Simulation summary

Al2CoIr2FeMn2 in P-4m2, #115; LDA; computed band gap 0.00 eV